Calculations on the sodium copper oxide Na₂CuO₂ (space group Cmc2₁) with HSE06 yield a volume of 12.2 A^3/atom.
With r2SCAN, we obtain for the cobalt nickel palladium hydride Co₄Ni₇PdH (space group P4/mmm) a volume of 10.3 A^3/atom.
With r²SCAN+rVV10, we obtain for the vanadium nickel phosphide VNi₃P₃ (space group Pmmn) a volume of 12.1 A^3/atom.
With r2SCAN, we obtain for Mg2AlNbO6 (space group R3) a volume of 10.1 A^3/atom.